Calculated properties

1. VW2Si6 [Immm], (001) surface, 9.5 Å film: r²SCAN electron work function 4.89 eV
2. ordered InP0.5As0.5 (11-20) [#166], 5.9 Å film: GGA-PBE electron work function 4.56 eV